DFT results

PBEsol predicts that the band of the O-H stretch of weakly hydrogen-bonded OH bonded to Si (2 modes per cell) on OSiMe3/OH-terminated a-SiO2 (2.1 and 2.1 groups/nm², respectively) (A_cell = 1.5 nm²) (remark: one small patch, and a learned potential made the glass) has an avg. bond length (stretching bonds) of 0.981 angstrom.